Calculations on titanium orthosilicate (TiSiO4) (P-6m2) with PBE (remark: doubtful) yield a conduction-band effective mass of 6.70 mₑ.

With PBEsol, we obtain for Ga3LuO6 (Cm) a conduction-band effective mass of 0.27 mₑ.

With GLLB-SC, we obtain for ordered Zr0.5Ti0.5O2 (P2_1/m) (remark: doubtful: the cell's symmetry or starting geometry may have kept it from a lower structure) a conduction-band effective mass of 1.72 mₑ.

With LDA, we obtain for MgI2O6 (P2_1) (+4.5% [010]/[001] shear strain) (remark: doubtful: the k-points may have missed a band edge, or a crossing of bands) a conduction-band effective mass of 2.43 mₑ.

With TPSS, we obtain for CaPbHf2O6 (P4/mmm) (with the lattice vectors of SrPbHf2O6) (remark: doubtful) a conduction-band effective mass of 0.46 mₑ.

With LDA, we obtain for Li2SrGeS4 (I-42m) a conduction-band effective mass of 0.40 mₑ.

Calculations on Li7NbO6 (R3) (-1% biaxial strain in the (0001) plane) with PBEsol yield a conduction-band effective mass of 2.43 mₑ.

Calculations on SnC (P63mc) with PBEsol yield a conduction-band effective mass of 0.09 mₑ.